DFT results

formula & case & theory & remark & electronic energy of reaction [eV] & ΔrG at 200 °C, pi = 1 bar for every gas [eV] & ΔrG at 300 °C, pi = 1 bar for every gas [eV] & ΔrG at 400 °C, pi = 1 bar for every gas [eV] \\
\hline
reaction MoOCl4(g) + CO(g) → Mo(s) + CO2(g) + 2 Cl2(g) & - & optB88-vdW//rev-vdW-DF2 & this method missed its lab check, putting depositions too far uphill & 3.74 & 3.27 & 3.17 & 3.07 \\
reaction Ir(cod)Cp(g) + 13 (CH3)2NNH2(g) → Ir(s) + 13 CH3NCH2(g) + 13 HCN(g) + 43/2 H2(g) & cod: 1,5-cyclooctadiene & rev-vdW-DF2 & this method missed its lab check, putting depositions too far uphill & 23.70 & -6.16 & -11.07 & -16.05 \\
reaction Ru(acac)3(g) + 2 AlH3(N(CH3)3)(g) → Ru(s) + 2 AlH2(acac)(g) + Hacac(g) + 2 N(CH3)3(g) + 1/2 H2(g) & Hacac: acetylacetone (enol), acac: acetylacetonate & r²SCAN+rVV10//rev-vdW-DF2 & this method missed its lab check, putting depositions too far uphill & -2.98 & -4.98 & -5.37 & -5.76 \\
reaction 7 Al(CH3)3(g) + TiI4(g) → Al3Ti(s) + 4 AlI(g) + 21 CH3(g) & - & rev-vdW-DF2 & this method missed its lab check, putting depositions too far uphill & 42.45 & 29.65 & 27.38 & 25.14 \\
the reaction TaBr5(g) + 7 SiH2Cl2(g) → TaSi2(s) + 5/2 SiHCl3(g) + 5/2 SiH2Br2(g) + 13/2 HCl(g) & - & rev-vdW-DF2 & this method missed its lab check, putting depositions too far uphill & 3.41 & 1.36 & 0.96 & 0.56 \\
reaction Ni(PF3)4(g) + Si2Cl6(g) + 3 H2(g) → NiSi2(s) + 4 PF3(g) + 6 HCl(g) & - & RPBE//rev-vdW-DF2 & this method missed its lab check, putting depositions too far uphill & 4.51 & 0.54 & -0.22 & -0.97 \\
the reaction RhH(PF3)4(g) + 2 H2O2(g) → Rh(s) + 4 POF3(g) + 5/2 H2(g) & - & r²SCAN+rVV10//rev-vdW-DF2 & this method missed its lab check, putting depositions too far uphill & -7.06 & -9.41 & -9.80 & -10.18 \\
the reaction MoO2Cl2(g) + 5 SiH3Cl(g) → MoSi2(s) + SiCl2(g) + 2 SiO(g) + 5 H2(g) + 5 HCl(g) & - & optB88-vdW//rev-vdW-DF2 & this method missed its lab check, putting depositions too far uphill & 5.60 & 1.29 & 0.46 & -0.37 \\
reaction Ru(C6H6)(chd)(g) + Al(CH3)3(g) → RuAl(s) + chd(g) + 25/21 C6H6(g) + 3/14 H2(g) + 13/7 CH4(g) & chd: 1,3-cyclohexadiene & optB88-vdW//rev-vdW-DF2 & this method missed its lab check, putting depositions too far uphill & -2.87 & -4.04 & -4.27 & -4.50 \\
reaction 1/2 [RuF5]2(g) + 9/8 Si2H6(g) → RuSi(s) + 5/4 SiF4(g) + 27/8 H2(g) & - & rev-vdW-DF2 & this method missed its lab check, putting depositions too far uphill & -11.43 & -13.02 & -13.32 & -13.62 \\
the reaction Ti(CH3)Cl3(g) + 7/4 Si2H6(g) → TiSi2(s) + 3/2 SiCl2(g) + 19/4 H2(g) + CH4(g) & - & r²SCAN+rVV10//rev-vdW-DF2 & this method missed its lab check, putting depositions too far uphill & 1.03 & -1.39 & -1.86 & -2.33 \\
reaction Ti(C6H6)2(g) + 1/2 [AlI3]2(g) + 3/2 H2(g) → TiAl(s) + 2 C6H6(g) + 3 HI(g) & - & optB88-vdW//rev-vdW-DF2 & this method missed its lab check, putting depositions too far uphill & 2.68 & 1.22 & 0.93 & 0.65 \\
reaction Ni(Me-amd)2(g) + 2 AlH(CH3)2(g) → Ni(s) + 2 Al(Me-amd)(CH3)2(g) + H2(g) & Me-amd: N,N'-dimethylacetamidinate & optB88-vdW//rev-vdW-DF2 & this method missed its lab check, putting depositions too far uphill & -4.84 & -4.54 & -4.49 & -4.45 \\